When an As dangling bond (backed by one As, one Ga and one In) with added F near the interface of Al2O3 on As-terminated In0.5Ga0.5As(001) (0.9 Å into the In0.5Ga0.5As from its upper (001) interface with Al2O3, arsenic-terminated (interface 1)) is calculated with hybrid DFT (HSE06) (remark: one site in one model; one charge is only metastable; a lower structure may be missing; the passivant doesn't stay bonded at the defect; the defect moves or rebonds away from this site; this method missed its lab check), the defect transition level (0/-1) above EV of In0.5Ga0.5As is -0.14 eV.